Simulation summary

At the HSE06 hybrid DFT level, Ca2Si5N8 (Cc) shows a calculated direct band gap of 4.89 eV, a crystallographic density Dx of 3.07 g/cm3 and an energy relative to competing phases of -44 meV atom⁻¹.

According to HSE06+D3, TiGeTe4 (Cmc2_1) has a calculated direct band gap of 0.70 eV, a crystallographic density Dx of 6.82 g/cm3 and an energy relative to competing phases of -8 meV atom⁻¹.

According to HSE06 hybrid DFT, K2Si2S5 (C2/c) has a calculated direct band gap of 4.32 eV.

According to HSE06 hybrid DFT, KIO4 (I41/a) has a calculated direct band gap of 4.61 eV, a crystallographic density Dx of 3.55 g/cm3 and an energy relative to competing phases of 95 meV atom⁻¹. As measured, KIO4 (I41/a) has a density of 3.618 g/cm³ (tetragonal, H0_4).

At the HSE06 hybrid DFT level, Cd2SiS4 (I-42m) shows a calculated direct band gap of 3.63 eV, a crystallographic density Dx of 3.62 g/cm3 and an energy relative to competing phases of -2 meV atom⁻¹.

According to HSE06 hybrid DFT, LaMoN3 (C2/c) has a calculated direct band gap of 3.22 eV, a crystallographic density Dx of 5.65 g/cm3 and an energy relative to competing phases of 15 meV atom⁻¹.

According to HSE06 hybrid DFT, orthorhombic SiS2 (Ibam) has a calculated direct band gap of 4.21 eV.

At the HSE06 hybrid DFT level, Y2MgTe4 (Fd-3m) shows a calculated direct band gap of 1.32 eV, a calculated band gap including spin-orbit coupling of 1.01 eV, a crystallographic density Dx of 4.82 g/cm3 and an energy relative to competing phases of 10 meV atom⁻¹.